Computed values

Calculations on BPrPt₄ [P6/mmm] with PBEsol yield a current spin polarisation (positive for majority spin) of 0.0 % and a plasma frequency anisotropy (ωp,max − ωp,min) of 2.72 eV.

With r²SCAN, we obtain for Sc4Ni3 [I4/mmm] a current spin polarisation (positive for majority spin) of 0.0 %, a minimum plasma frequency over all directions of 4.90 eV, a largest principal plasma frequency of 4.90 eV, a resistivity–mean free path product of 9.8 10⁻¹⁶ Ω m², a ρλ figure of merit along the optimum axis of 9.3 10⁻¹⁶ Ω m² and a resistivity–mean free path product along the least favorable axis of 10.9 10⁻¹⁶ Ω m².

With r²SCAN+rVV10, we obtain for B₂Ir₂La [Fddd] a current spin polarisation (positive for majority spin) of 0.0 %, a root mean square Fermi velocity of 4.37 10⁵ m/s, a minimum plasma frequency over all directions of 2.96 eV, a resistivity–mean free path product of 17.2 10⁻¹⁶ Ω m², a ρλ figure of merit along the optimum axis of 12.5 10⁻¹⁶ Ω m² and a resistivity–mean free path product along the least favorable axis of 23.4 10⁻¹⁶ Ω m².

Calculations on CCl₂Hf₂In₂ [R-3m] with r²SCAN+rVV10 yield a current spin polarisation (positive for majority spin) of 0.0 %, a root mean square Fermi velocity of 8.22 10⁵ m/s, a resistivity–mean free path product of 16.7 10⁻¹⁶ Ω m², a ρλ figure of merit along the optimum axis of 11.3 10⁻¹⁶ Ω m² and a largest principal plasma frequency of 6.68 eV.

With r²SCAN+rVV10, we obtain for BaHf2S4 [P2/m] a current spin polarisation (positive for majority spin) of 0.0 %, a root mean square Fermi velocity of 5.80 10⁵ m/s, a minimum plasma frequency over all directions of 1.47 eV, a resistivity–mean free path product of 22.6 10⁻¹⁶ Ω m², a ρλ figure of merit along the optimum axis of 14.8 10⁻¹⁶ Ω m² and a resistivity–mean free path product along the least favorable axis of 133.8 10⁻¹⁶ Ω m².

Calculations on GaLiPt₂ [Fm-3m] with PBE yield a current spin polarisation (positive for majority spin) of 0.0 %.

Calculations on beta-Bi₂Pd with r²SCAN+rVV10 yield a current spin polarisation (positive for majority spin) of 0.0 %, a root mean square Fermi velocity of 9.76 10⁵ m/s, a minimum plasma frequency over all directions of 5.67 eV, a resistivity–mean free path product of 12.2 10⁻¹⁶ Ω m², a ρλ figure of merit along the optimum axis of 11.3 10⁻¹⁶ Ω m² and a resistivity–mean free path product along the least favorable axis of 14.3 10⁻¹⁶ Ω m².

With r²SCAN+rVV10, we obtain for In₃Pd₂ [P-3m1] a current spin polarisation (positive for majority spin) of 0.0 %, a root mean square Fermi velocity of 9.86 10⁵ m/s, a minimum plasma frequency over all directions of 4.82 eV, a resistivity–mean free path product of 14.8 10⁻¹⁶ Ω m², a ρλ figure of merit along the optimum axis of 13.1 10⁻¹⁶ Ω m² and a resistivity–mean free path product along the least favorable axis of 19.6 10⁻¹⁶ Ω m².

Calculations on CaIn₂ [P6₃/mmc] with r²SCAN yield a current spin polarisation (positive for majority spin) of 0.0 %.

With r²SCAN+rVV10, we obtain for As₃Cs₂Ni₃ [P-6m2] a current spin polarisation (positive for majority spin) of 0.0 %, a root mean square Fermi velocity of 3.02 10⁵ m/s, a minimum plasma frequency over all directions of 0.70 eV, a resistivity–mean free path product of 25.2 10⁻¹⁶ Ω m², a ρλ figure of merit along the optimum axis of 9.3 10⁻¹⁶ Ω m² and a resistivity–mean free path product along the least favorable axis of 167.1 10⁻¹⁶ Ω m².

Calculations on CaHPbTl₅ [P4/nmm] with r²SCAN+rVV10 yield a current spin polarisation (positive for majority spin) of 0.0 %, a root mean square Fermi velocity of 9.34 10⁵ m/s, a minimum plasma frequency over all directions of 0.63 eV, a resistivity–mean free path product of 21.3 10⁻¹⁶ Ω m², a ρλ figure of merit along the optimum axis of 14.3 10⁻¹⁶ Ω m² and a resistivity–mean free path product along the least favorable axis of 825.5 10⁻¹⁶ Ω m².

Calculations on Sc6IrSb2 [P-62m] with PBE yield a current spin polarisation (positive for majority spin) of 0.0 % and a plasma energy ratio max(ħω_p)/min(ħω_p) of 1.23.

With r²SCAN+rVV10, we obtain for 1T-tantalum(IV) telluride [P-3m1] a current spin polarisation (positive for majority spin) of 0.0 %, a root mean square Fermi velocity of 5.33 10⁵ m/s, a minimum plasma frequency over all directions of 2.50 eV, a resistivity–mean free path product of 16.6 10⁻¹⁶ Ω m², a ρλ figure of merit along the optimum axis of 13.0 10⁻¹⁶ Ω m² and a resistivity–mean free path product along the least favorable axis of 36.0 10⁻¹⁶ Ω m².

With PBEsol, we obtain for Ge₃Y₅ [P6₃/mcm] a current spin polarisation (positive for majority spin) of 0.0 %.

With r²SCAN, we obtain for TeTiZr₂ [I-4] a current spin polarisation (positive for majority spin) of 0.0 %, a minimum plasma frequency over all directions of 1.15 eV, a largest principal plasma frequency of 1.57 eV, a resistivity–mean free path product of 39.0 10⁻¹⁶ Ω m², a ρλ figure of merit along the optimum axis of 33.6 10⁻¹⁶ Ω m² and a resistivity–mean free path product along the least favorable axis of 57.6 10⁻¹⁶ Ω m².

Calculations on Sc6IrTe2 [P-62m] with r²SCAN yield a current spin polarisation (positive for majority spin) of 25 %, a minimum plasma frequency over all directions of 1.35 eV, a largest principal plasma frequency of 2.51 eV, a resistivity–mean free path product of 29.4 10⁻¹⁶ Ω m², a ρλ figure of merit along the optimum axis of 16.2 10⁻¹⁶ Ω m² and a resistivity–mean free path product along the least favorable axis of 50.0 10⁻¹⁶ Ω m².

Calculations on Al₁₁Mn₂W₂ [P-1] with r²SCAN yield a current spin polarisation (positive for majority spin) of 0.0 %, a minimum plasma frequency over all directions of 1.14 eV, a largest principal plasma frequency of 2.42 eV, a resistivity–mean free path product of 59.5 10⁻¹⁶ Ω m², a ρλ figure of merit along the optimum axis of 35.4 10⁻¹⁶ Ω m² and a resistivity–mean free path product along the least favorable axis of 107.8 10⁻¹⁶ Ω m².

Calculations on Pt₃Th [Pm-3m] with r²SCAN yield a current spin polarisation (positive for majority spin) of 0.0 %.

With r²SCAN+rVV10, we obtain for Be₂IrNdPt₂ [P6/mmm] a current spin polarisation (positive for majority spin) of 0.0 %, a root mean square Fermi velocity of 6.54 10⁵ m/s, a minimum plasma frequency over all directions of 3.35 eV, a resistivity–mean free path product of 14.0 10⁻¹⁶ Ω m², a ρλ figure of merit along the optimum axis of 7.3 10⁻¹⁶ Ω m² and a resistivity–mean free path product along the least favorable axis of 26.1 10⁻¹⁶ Ω m².

With r²SCAN+rVV10, we obtain for Cs2Tc3Ge3 [P-6m2] a current spin polarisation (positive for majority spin) of 0.0 %, a root mean square Fermi velocity of 2.09 10⁵ m/s, a minimum plasma frequency over all directions of 0.52 eV, a resistivity–mean free path product of 32.8 10⁻¹⁶ Ω m², a ρλ figure of merit along the optimum axis of 12.2 10⁻¹⁶ Ω m² and a resistivity–mean free path product along the least favorable axis of 220.1 10⁻¹⁶ Ω m².

Calculations on ordered Ta₀.₅Nb₂.₅Te₂ [P4mm] with r²SCAN+rVV10 yield a current spin polarisation (positive for majority spin) of 0.0 %, a root mean square Fermi velocity of 5.56 10⁵ m/s, a minimum plasma frequency over all directions of 1.43 eV, a resistivity–mean free path product of 17.2 10⁻¹⁶ Ω m², a ρλ figure of merit along the optimum axis of 12.1 10⁻¹⁶ Ω m² and a resistivity–mean free path product along the least favorable axis of 105.1 10⁻¹⁶ Ω m².

Calculations on As₂NaNi₂ [R-3] with r²SCAN+rVV10 yield a current spin polarisation (positive for majority spin) of 0.0 %, a root mean square Fermi velocity of 3.79 10⁵ m/s, a minimum plasma frequency over all directions of 0.83 eV, a resistivity–mean free path product of 19.7 10⁻¹⁶ Ω m², a ρλ figure of merit along the optimum axis of 7.0 10⁻¹⁶ Ω m² and a resistivity–mean free path product along the least favorable axis of 231.1 10⁻¹⁶ Ω m².

Calculations on Pb₆PdRb₂ [P-62m] with r²SCAN+rVV10 yield a current spin polarisation (positive for majority spin) of 0.0 %, a root mean square Fermi velocity of 4.46 10⁵ m/s, a minimum plasma frequency over all directions of 1.42 eV, a resistivity–mean free path product of 28.5 10⁻¹⁶ Ω m², a ρλ figure of merit along the optimum axis of 12.0 10⁻¹⁶ Ω m² and a resistivity–mean free path product along the least favorable axis of 89.6 10⁻¹⁶ Ω m².

Calculations on Au₄In₆K [P-6m2] with r²SCAN yield a current spin polarisation (positive for majority spin) of 0.0 %, a minimum plasma frequency over all directions of 4.52 eV, a largest principal plasma frequency of 6.06 eV, a resistivity–mean free path product of 18.0 10⁻¹⁶ Ω m², a ρλ figure of merit along the optimum axis of 13.2 10⁻¹⁶ Ω m² and a resistivity–mean free path product along the least favorable axis of 22.0 10⁻¹⁶ Ω m².